bare, unpassivated (110) GaAs, surface Ga atom (bonded to 3 As, and to C of the adsorbate; 0.3 Å below the adsorbate-free surface's top heavy atom) beside intact adsorbed MgCp2, coverage 0.74 per nm² / PBEsol ΔSCF on r2SCAN+rVV10 geometries (remark: its lab check passed, but had no case like this; partly dissociated, with a bond stretched by over 18%) / ΔE_B(Ga 2p3/2) relative to the substrate line -0.05 eV
bare, unpassivated (110) In0.5Ga0.5As, surface Ga atom (bonded to 3 As, and to F of the adsorbate; 0.4 Å below the adsorbate-free surface's top heavy atom) beside reacted XeF2 (split into Xe (with no bond to the surface), F (on Ga) and F (on As)), coverage 0.69 per nm² / HSE06 ΔSCF on r2SCAN+rVV10 geometries (remark: its lab check passed, but had no case like this; the alloy is an ordered stand-in; other products may be lower) / ΔE_B(Ga 2p3/2) relative to the substrate line -0.11 eV
hydroxylated alpha-phase Al2O3 (0001) with 15.3 × 10¹⁴ bridging OH groups per cm², Ga atom (in CH3Ga; bonded to C, and to 3 O of the surface) of the adsorbed product of the step O-H* + O-GaMe2* → (O)2GaMe* + CH4 (earlier: GaMe3 binds at O-H and loses Me as CH4), coverage 0.73 per nm² / r2SCAN ΔSCF on r2SCAN+rVV10 geometries (remark: not checked against measurements; the product may have lower forms) / Ga 2p3/2 BE shift vs. Ga with 3 C neighbors in gaseous Me3Ga -1.95 eV / initial-state component of the Ga 2p3/2 core-level shift (CLS) with respect to Ga bonded to 3 C in the free GaMe3 molecule -1.33 eV / core-hole screening contribution to the Ga 2p3/2 BE shift, referenced to Ga bonded to 3 C in gaseous TMG -0.62 eV
hydroxylated (001) face of anatase-phase TiO2 bearing 4.7 terminal OH groups per square nanometer, Ga atom (in C2H6Ga; bonded to 2 C, and to 2 O of the surface) of the adsorbed product of the step O-H* + GaMe3 → O-GaMe2* + CH4, coverage 0.78 per nm² / r2SCAN ΔSCF on r2SCAN+rVV10 geometries (remark: not checked against measurements; the real surface's full reconstruction is left out; the product may have lower forms) / Ga 2p3/2 BE shift vs. Ga with 3 C neighbors in gaseous Me3Ga -0.91 eV / initial-state component of the Ga 2p3/2 core-level shift (CLS) with respect to Ga bonded to 3 C in the free GaMe3 molecule 0.25 eV / core-hole screening contribution to the Ga 2p3/2 BE shift, referenced to Ga bonded to 3 C in gaseous TMG -1.16 eV
bare β-Ga2O3(010), surface Ga atom (bonded to 3 O, and to N of the adsorbate; level with the adsorbate-free surface's top heavy atom; Ga-O 1.82 to 1.95 Å, Ga-adsorbate N 2.01 Å) beside reacted SiMe2(NMe2)2 (split into C4H12NSi (on Ga and O) and C2H6N (on Ga)), coverage 0.73 per nm² / HSE06 ΔSCF on r2SCAN+rVV10 geometries (remark: its lab check passed, but had no case like this; the surface is metastable, as it has a lower form; other products may be lower) / ΔE_B(Ga 2p3/2) relative to the substrate line 0.68 eV
bare, unpassivated (10-10) GaN, Ga atom (in CH3Ga; bonded to C, and to 2 N and Ga of the surface) of reacted GaMe3 (split into CH3Ga (on Ga and N) and 2 × CH3 (on Ga)), coverage 1.01 per nm² / PBEsol ΔSCF on r2SCAN+rVV10 geometries (remark: not checked against measurements; other products may be lower) / Ga 2p3/2 BE shift vs. Ga with 3 C neighbors in gaseous Me3Ga -0.11 eV
(101)-oriented α-cristobalite SiO2 with a single-silanol surface concentration of 4.9 × 10¹⁴ cm⁻², Ga atom (bonded to O and 2 C, and to O of the surface) of intact adsorbed GaMe2(OiPr), coverage 0.61 per nm² / r2SCAN ΔSCF on r2SCAN+rVV10 geometries (remark: not checked against measurements) / core-level Ga 2p3/2 binding-energy shift (relative to Ga bonded to O and 2 C in gaseous GaMe2(OiPr)) -0.25 eV / initial-state part of the Ga 2p3/2 shift (relative to Ga bonded to O and 2 C in gaseous GaMe2(OiPr)) 0.36 eV / final-state (screening) part of the Ga 2p3/2 shift (relative to Ga bonded to O and 2 C in gaseous GaMe2(OiPr)) -0.61 eV
bare Si0.5Ge0.5(100), with buckled dimers (p(2×2)), Ga atom (in C2H6Ga; bonded to 2 C, and to Ge of the surface) of reacted GaMe3 (split into C2H6Ga (on Ge) and CH3 (on Si)), coverage 0.82 per nm² / PBEsol ΔSCF on r2SCAN+rVV10 geometries (remark: not checked against measurements; one random arrangement of the alloy; other products may be lower) / Ga 2p3/2 BE shift vs. Ga with 3 C neighbors in gaseous Me3Ga -1.22 eV